Computed values

In3Se2S (P3m1) by rev-vdW-DF2 => Hill-averaged shear modulus G_H 14.75 GPa, VRH Young's modulus 37.40 GPa, stiffness matrix element C11 65.11 GPa, stiffness matrix element C12 21.08 GPa, stiffness matrix element C13 13.21 GPa
BaPdLiGa (R3m) by SevenNet-0 (machine-learned potential) => Hill-averaged shear modulus G_H 12.51 GPa, VRH Young's modulus 33.92 GPa, stiffness matrix element C11 71.06 GPa, stiffness matrix element C12 44.34 GPa, stiffness matrix element C13 26.47 GPa, stiffness matrix element C33 40.83 GPa
Fe2Co2Pd5Au3 (Cm) by PET-OMat-S (machine-learned potential) => Hill-averaged shear modulus G_H 58.00 GPa, VRH Young's modulus 154.2 GPa, Poisson's ratio (Voigt–Reuss–Hill average) 0.329, isotropic aggregate V_P 4.256 km/s, v_t (polycrystal) 2.147 km/s, Debye temperature Θ_D from the average sound velocity 291.4 K
Mg3BN3 (P4/mmm) by PBEsol => Hill-averaged shear modulus G_H 51.66 GPa, VRH Young's modulus 135.7 GPa, stiffness matrix element C11 279.0 GPa, stiffness matrix element C12 25.52 GPa, stiffness matrix element C13 52.53 GPa
PdCuSn6 (R-3) by MACE-MPA-0 (machine-learned potential) => Hill-averaged shear modulus G_H 6.66 GPa, VRH Young's modulus 19.15 GPa, stiffness matrix element C11 74.49 GPa, stiffness matrix element C12 58.24 GPa, stiffness matrix element C13 49.33 GPa, stiffness matrix element C33 46.53 GPa
MnFeSi2 (Fm-3m) by PET-OMat-S (machine-learned potential) => Hill-averaged shear modulus G_H 93.22 GPa, VRH Young's modulus 245.4 GPa, stiffness matrix element C11 332.5 GPa, stiffness matrix element C12 167.2 GPa, stiffness matrix element C44 101.0 GPa, Poisson's ratio (Voigt–Reuss–Hill average) 0.316
CsRbAgBi (P21/m) by PET-MAD-S 1.6 (machine-learned potential) => Hill-averaged shear modulus G_H 6.54 GPa, VRH Young's modulus 17.16 GPa, Poisson's ratio (Voigt–Reuss–Hill average) 0.312, isotropic aggregate V_P 2.121 km/s, v_t (polycrystal) 1.109 km/s, Debye temperature Θ_D from the average sound velocity 106.4 K
Y3Co7Au2 (R-3m) by MACE-MPA-0 (machine-learned potential) => Hill-averaged shear modulus G_H 39.31 GPa, VRH Young's modulus 106.4 GPa, stiffness matrix element C11 187.8 GPa, stiffness matrix element C12 100.3 GPa, stiffness matrix element C13 79.75 GPa, stiffness matrix element C33 190.9 GPa
CsK5P2 (P3m1) by PBEsol => Hill-averaged shear modulus G_H 5.85 GPa, VRH Young's modulus 15.54 GPa, stiffness matrix element C11 23.80 GPa, stiffness matrix element C12 14.84 GPa, stiffness matrix element C13 6.89 GPa
Na3Sr3Sb2Bi (P-62m) by PET-OMat-S (machine-learned potential) => Hill-averaged shear modulus G_H 16.90 GPa, VRH Young's modulus 42.03 GPa, stiffness matrix element C11 42.95 GPa, stiffness matrix element C12 18.54 GPa, stiffness matrix element C13 16.40 GPa, stiffness matrix element C33 58.95 GPa
LaRuSbO6 (P312) by PBEsol => Hill-averaged shear modulus G_H 51.80 GPa, VRH Young's modulus 138.9 GPa, stiffness matrix element C11 248.9 GPa, stiffness matrix element C12 138.4 GPa, stiffness matrix element C13 103.7 GPa, stiffness matrix element C33 163.5 GPa
vacancy-ordered double perovskite Rb2SnCl6 by AM05 => Hill-averaged shear modulus G_H 5.04 GPa, VRH Young's modulus 12.80 GPa, stiffness matrix element C11 14.43 GPa, stiffness matrix element C12 6.75 GPa, stiffness matrix element C44 6.04 GPa
Mo2CrRhN (P4/mmm) by MACE-MPA-0 (machine-learned potential) => Hill-averaged shear modulus G_H 93.82 GPa, VRH Young's modulus 250.6 GPa, stiffness matrix element C11 470.6 GPa, stiffness matrix element C12 167.8 GPa, stiffness matrix element C13 162.0 GPa, stiffness matrix element C33 373.6 GPa
In4Ga2Sb3As3 (P-4m2) by PET-MAD-S 1.6 (machine-learned potential) => Hill-averaged shear modulus G_H 26.38 GPa, VRH Young's modulus 67.42 GPa, stiffness matrix element C11 88.89 GPa, stiffness matrix element C12 22.35 GPa, stiffness matrix element C13 38.99 GPa, stiffness matrix element C33 77.02 GPa
HgZnSeTe (P-4m2) by PET-OMat-S (machine-learned potential) => Hill-averaged shear modulus G_H 17.74 GPa, VRH Young's modulus 46.69 GPa, stiffness matrix element C11 70.85 GPa, stiffness matrix element C12 21.07 GPa, stiffness matrix element C13 35.27 GPa, stiffness matrix element C33 55.62 GPa
Hf3Zr5Zn2 (Amm2) by PET-OMat-S (machine-learned potential) => Hill-averaged shear modulus G_H 43.53 GPa, VRH Young's modulus 113.0 GPa, Poisson's ratio (Voigt–Reuss–Hill average) 0.298, isotropic aggregate V_P 4.158 km/s, v_t (polycrystal) 2.229 km/s, Debye temperature Θ_D from the average sound velocity 267.5 K
NbTa2Ge2Si4 (Fmm2) by PET-OMAD-S (machine-learned potential) => Hill-averaged shear modulus G_H 102.3 GPa, VRH Young's modulus 253.5 GPa, Poisson's ratio (Voigt–Reuss–Hill average) 0.238, isotropic aggregate V_P 5.818 km/s, v_t (polycrystal) 3.409 km/s, Debye temperature Θ_D from the average sound velocity 457.0 K
VSi7C8 (P3m1) by PET-OMat-S (machine-learned potential) => Hill-averaged shear modulus G_H 142.9 GPa, VRH Young's modulus 348.1 GPa, stiffness matrix element C11 436.9 GPa, stiffness matrix element C12 106.5 GPa, stiffness matrix element C13 72.34 GPa, stiffness matrix element C33 474.3 GPa
Sr2Rh2Co (Immm) by PET-OMat-S (machine-learned potential) => Hill-averaged shear modulus G_H 22.88 GPa, VRH Young's modulus 60.97 GPa, Poisson's ratio (Voigt–Reuss–Hill average) 0.332, isotropic aggregate V_P 3.724 km/s, v_t (polycrystal) 1.866 km/s, Debye temperature Θ_D from the average sound velocity 221.6 K
ScMn2B6 (Immm) by SevenNet-l3i5 (machine-learned potential) => Hill-averaged shear modulus G_H 90.81 GPa, VRH Young's modulus 231.4 GPa, Poisson's ratio (Voigt–Reuss–Hill average) 0.274, isotropic aggregate V_P 7.870 km/s, v_t (polycrystal) 4.390 km/s, Debye temperature Θ_D from the average sound velocity 710.2 K
Ta5NbC2As2 (Amm2) by PET-OMat-S (machine-learned potential) => Hill-averaged shear modulus G_H 77.79 GPa, VRH Young's modulus 207.3 GPa, Poisson's ratio (Voigt–Reuss–Hill average) 0.332, isotropic aggregate V_P 4.873 km/s, v_t (polycrystal) 2.443 km/s, Debye temperature Θ_D from the average sound velocity 331.3 K
LaSc3As4Se4 (Pm) by MACE-MPA-0 (machine-learned potential) => Hill-averaged shear modulus G_H 33.19 GPa, VRH Young's modulus 85.52 GPa, Poisson's ratio (Voigt–Reuss–Hill average) 0.288, isotropic aggregate V_P 4.430 km/s, v_t (polycrystal) 2.416 km/s, Debye temperature Θ_D from the average sound velocity 287.9 K
Mg2SnS2Te (P3m1) by PET-MAD-S 1.6 (machine-learned potential) => Hill-averaged shear modulus G_H 26.60 GPa, VRH Young's modulus 68.59 GPa, stiffness matrix element C11 90.16 GPa, stiffness matrix element C12 38.76 GPa, stiffness matrix element C13 33.35 GPa, stiffness matrix element C33 96.64 GPa
MgZrAu (P-62m) by SevenNet-l3i5 (machine-learned potential) => Hill-averaged shear modulus G_H 15.68 GPa, VRH Young's modulus 44.66 GPa, stiffness matrix element C11 116.1 GPa, stiffness matrix element C12 82.12 GPa, stiffness matrix element C13 95.70 GPa, stiffness matrix element C33 102.3 GPa